Within r2SCAN's bands with HSE06's correction to the gap (with spin-orbit coupling), Hg1 Mg1 P4 Si2 (I-4) (temperature: 900, carriers: holes, doping: 19) is found to have a computed E<sub>gap</sub> with SO coupling of 2.19 eV.
Within GGA-PBEsol, LaNb2Ge2 (I4/mmm) is found to have a mass per unit volume of 7.71 g cm⁻³, a decomposition energy (negative if stable) of 21 meV atom⁻¹ and a total density of states (TDOS) at E<sub>F</sub> of 0.36 per eV per atom.
In3AlP4 (P-43m) was studied in r²SCAN, where its largest principal value of the r2SCAN BTE lattice thermal conductivity tensor at 300 K equals 37.91 W/m-K and its lattice thermal conductivity enhancement on isotopic purification at 300 K (r2SCAN) equals 0.69 %.
Within r²SCAN, Fe2 La1 O7 Sr2 (I4/mmm) (remark: the magnetic order is undecided) is found to have a largest atomic magnetic moment of 3.40 μ_B.